{"compound": "C2SiTi3", "space_group": "P63/mmc", "system": "vacancy-assisted Rh migration, on Si's site, paired with a vacancy of Si", "method": "r²SCAN", "remark": "this method missed its lab check; a lower path may be missing", "activation energy of diffusion at a fixed vacancy concentration [eV]": 0.78}
{"compound": "Al3Ru2", "space_group": "I4/mmm", "system": "vacancy-assisted Si migration, on Al's site, paired with a vacancy of Al", "method": "RPBE on r2SCAN geometries", "remark": "the same calculation in r2SCAN missed its lab check", "activation energy of diffusion at a fixed vacancy concentration [eV]": 1.05}